Computed values

| compound | theory | remark | static dielectric constant |
|---|---|---|---|
| non-crystalline Zn0.62Ge0.3In0.08O1.34 | r²SCAN | a learned potential made the glass | 11.4 |
| non-crystalline B0.35C0.3Si0.2N0.15 (2.971 g/cc) | r²SCAN | a learned potential made the glass | 12.5 |